Q: What does rVV10 give for SnPb4Se4Te (space group R3m)?
A: The formation energy from the elements is -0.52 eV atom⁻¹.

Task: estimate the DFT (PBEsol) result for TiTaCu2Ge4 (space group P4mm).
Answer: lowest Γ-point phonon frequency excluding acoustic modes (imaginary reported as negative) 101.1 cm^-1, ρab (phonon-limited, 300 K) 12.86 μΩ·cm, c-axis resistivity due to electron-phonon scattering at 300 K 49.22 μΩ·cm, EPC constant λ 0.143 and average distance an electron travels between collisions at 300 K 18.20 nm

Task: estimate the DFT (r2SCAN) result for ordered CdSnAs0.5Sb1.5 (space group C2, monoclinic) (uniaxial [100] strain of +3%).
Answer: E_strain 4.262 meV/atom and uniaxial stress σ (positive in tension) 1.402 GPa

Q: What does DFT (PBEsol) give for the lead tungsten oxide PbWO3 (space group Pm-3m, cubic)?
A: The V/N is 12.6 Å^3/atom.

Q: What does DFT (r2SCAN) give for ZnSiN2 (space group I-42d)?
A: The electron band mass is 0.35 m_e.

Q: What does DFT (PBEsol) give for ordered SrZr0.5Ti0.5O3 (space group C2/m, monoclinic) (remark: without LO-TO splitting)?
A: The highest-frequency Γ mode without LO–TO splitting is 805 cm^-1.

Task: estimate the DFT (PBEsol) result for caesium dichlorobromide (space group R-3m, rhombohedral).
Answer: single-crystal elastic constant C13 3.39 GPa, single-crystal elastic constant C33 37.83 GPa, single-crystal elastic constant C44 4.59 GPa, ν (Hill average) 0.281, polycrystalline longitudinal elastic wave velocity vl 2.419 km s⁻¹ and transverse wave speed cT in a polycrystalline solid 1.335 km s⁻¹

Q: What does DFT (PBEsol) give for the Cr-Mo-Rh-Pt compound CrMo2Rh6Pt3 (space group C2/m, monoclinic)?
A: The density of states within about 0.4 eV of the Fermi energy is 1.000 states/eV per atom, the electron spin polarization in an energy window around EF is 22.60 %, the Voigt–Reuss–Hill shear modulus is 156.2 GPa, the isotropic Young's modulus in the Voigt–Reuss–Hill (VRH) scheme is 396.3 GPa, the largest normal-mode wavenumber at the simulation cell's Brillouin-zone center is 237.0 cm^-1 and the highest spin magnetic moment among all atomic sites is 2.724 μB.

Task: estimate the DFT (r2SCAN) result for the Y-Zn compound YZn2 (space group Imma, orthorhombic).
Answer: bulk modulus K 73 GPa

Q: What does DFT (LDA) give for the Ag-Zr-Zn compound AgZrZn2 (space group Amm2, orthorhombic) (in the MgZrZn2 lattice)?
A: The calculated E_gap is 0.00 eV.

Q: What does hybrid DFT (HSE06) give for ordered Mg0.5Zn0.5Pt3 (space group Fm-3m, cubic) (remark: without LO-TO splitting)?
A: The highest-frequency Γ mode without LO–TO splitting is 285 cm^-1.

Task: estimate the DFT (r2SCAN) result for ordered Sn1.5Ge0.5C (space group Imm2, orthorhombic).
Answer: crystal density 6.382 g/cm^3, ⟨dNN⟩ 2.267 Å, unit-cell edge length a 3.793 Å, length of lattice vector b 11.47 Å, lattice constant c 5.415 Å and mean radius of the first coordination shell around the tin site 2.237 Å

Q: What does HISS give for CuAuHgSiSe4 (space group I-4, tetragonal)?
A: The hole effective mass (harmonic mean over directions) is 0.256 m_e.

Task: estimate the hybrid DFT (HSE06) result for the zinc aluminum zirconium nitride ZnAl2ZrN4 (space group Pm, monoclinic).
Answer: ⟨dNN⟩ (Zr site, 4-fold coordination) 2.046 Å

Task: estimate the GW (G0W0@PBEsol) result for the Mn-Fe compound MnFe3 (space group Pm-3m, cubic) (remark: doubtful).
Answer: calculated E_gap 0.00 eV

Task: estimate the PET-OMAD-S+D3(BJ) (machine-learned potential) result for strontium chloride (space group Pnma, orthorhombic).
Answer: largest normal-mode wavenumber at the simulation cell's Brillouin-zone center 222.2 cm^-1

Task: estimate the DFT (PBEsol) result for antiperovskite Mg3NBi (remark: doubtful).
Answer: static dielectric constant ε0 36.3

Task: estimate the DFT (PBEsol) result for the vanadium palladium nitride V2PdN (space group R-3m, rhombohedral).
Answer: single-crystal elastic constant C13 151.5 GPa, single-crystal elastic constant C33 420.4 GPa, single-crystal elastic constant C44 80.56 GPa, direction-averaged ωp 5.197 eV, basal-plane Drude plasma energy ħω_p 5.729 eV and direction-averaged ρλ 7.158 10⁻¹⁶ Ω m²

Q: What does rev-vdW-DF2 give for the Ta-Mo compound Ta4Mo (space group R-3m, rhombohedral) (uniaxial [11-20] strain of +2.25%)?
A: The calculated E_gap is 0.00 eV.

Task: estimate the DFT (PBEsol) result for Rb2ZrF4Cl2 (space group C2/m).
Answer: lowest Γ-point phonon frequency excluding acoustic modes (imaginary reported as negative) 31.86 cm^-1, average ε∞ 2.447 and directionally averaged long-wavelength refractive index 1.564

Task: estimate the PBEsol+DMFT result for the Co-Ir-Pt compound CoIrPt4 (space group C2/m, monoclinic).
Answer: largest lasting magnetic moment of any d shell in the paramagnetic regime 1.498 μB, largest instantaneous d-shell moment m_inst 1.869 μB and quasi-particle mass in units of the bare band mass 2.139

Q: What does DFT (r2SCAN) give for BaMg4Ga2Al (space group P4/mmm)?
A: The V/N is 25.1 Å^3/atom.

Task: estimate the HSEsol+SOC result for HfNb2C2 (space group Immm).
Answer: density of states within about 0.2 eV of the Fermi energy 0.224 states/eV per atom

Task: estimate the DFT (r2SCAN) result for K2CdGeSe4 (space group I-42m, tetragonal).
Answer: unit-cell edge length a 8.056 Å, lattice constant c 6.848 Å, crystal density 4.327 g/cm^3 and ⟨dNN⟩ 2.667 Å